YScCS (space group R3m), (11-20) facet, t_film = 7.1 Å
functional: r2SCAN+D3(BJ)-ATM
computed smallest direct gap: 1.092 eV

ScSbSe (space group P4/nmm), (110) facet, t_film = 8.0 Å
functional: HSE06
work function: 3.8 eV

SiBi4Te7 (space group P-3m1), Sb_Bi (site 1 of 2), sublattice concentration 1/16
functional: r2SCAN+rVV10
lattice constant a: 4.330 Å
lattice constant c: 24.44 Å
mean distance from the doped site to its 6 nearest neighbours: 3.130 Å
change in volume per atom: -0.158 %

K2OsBr6 (space group C2/m), (110) surface, 5.9 Å film
functional: HSE06
net magnetic moment: 0.2 μB/atom

calcium orthovanadate (space group C2/m), Te_V, sublattice concentration 1/8
functional: PBEsol
net spin moment of the cell: 1 μB
largest spin moment on one atom: 0.290 μB

K2NiF4-type dicalcium silicate (space group I4/mmm), (100) facet, t_film = 3.6 Å
functional: PBEsol
electron affinity: 1.5 eV

ScAu5 (space group C2/m)
functional: PBEsol
formation energy: -0.4 eV/atom

B2 PdCu (space group Pm-3m), Cr_Cu, sublattice concentration 1/16
functional: r2SCAN+rVV10
spin polarisation near the Fermi level: 13.90 %
net spin moment of the cell: 3.049 μB
largest spin moment on one atom: 3.088 μB